Computed values

compound, space group, case, functional, "average κL at 300 K (MLIP, BTE) [W/m·K]", lattice thermal conductivity along the most conductive direction at 300 K from the Boltzmann transport equation with a machine-learned potential [W/m·K], lowest principal lattice thermal conductivity (LTC) at 300 K from a phonon BTE calculation with a machine learning potential (MLP) [W/m·K], max-to-min anisotropy ratio of the phonon thermal conductivity at 300 K from BTE calculations with a machine-learned force field, "mean phonon thermal conductivity κph at 300 K for isotopically pure material (Boltzmann transport, machine-learned force field) [W/m·K]", "phonon ⟨Γ/ω⟩ at 300 K (MLIP, BTE) [%]"
Ru2NbGa, Fm-3m, temperature: 300, "Boltzmann equation in PET-MAD, on a structure that the potential relaxed and DFT didn't", 26.92, 26.92, 26.92, 1.00, 32.50, 0.26